TiPd3Zn in C2/m, monoclinic | DFT-r2SCAN | electronic DOS g(EF): 0.45 per eV per atom | band value of the electronic specific heat coefficient: 5.30 mJ/(mol K²)
Sr2IrC in I-42d, tetragonal | DFT-r2SCAN | electronic DOS g(EF): 0.32 per eV per atom | band value of the electronic specific heat coefficient: 3.00 mJ/(mol K²)
FeNiRh4Al2 in P4/mmm, tetragonal | DFT-r2SCAN | electronic DOS g(EF): 0.22 per eV per atom | band value of the electronic specific heat coefficient: 4.16 mJ/(mol K²)
Sr6ZnAl in I4/mmm, tetragonal | DFT-r2SCAN | electronic DOS g(EF): 0.54 per eV per atom | band value of the electronic specific heat coefficient: 10.24 mJ/(mol K²)